Calculated properties

hydroxylated α-cristobalite SiO2(101) (single silanols, 4.9 OH/nm²), band of the bend of CH bonded to two C and Hf (the 6th highest in wavenumber of 7 such; one mode per cell) at the reacting site after the step O-H* + Hf(MeCp)2Me(OMe) → O-Hf(MeCp)Me(OMe)* + MeCpH, slab model with a cell area of 1.6 nm² by rev-vdW-DF2 (remark: not checked against measurements; the product may have lower forms) => IR intensity per cell from the dynamic dipole normal to the surface 14 km/mol